DFT results

Task: estimate the HSE06@PBE result for the (11-20) surface of KBrF6 (space group R-3) (7.6 Å film).
Answer: E_vac − E_VBM 9.48 eV

Q: What does rSCAN give for bismuth antimonide (112̄0) (space group R3m, #160) (6.7 Å film)?
A: The E_vac − E_VBM is 4.64 eV.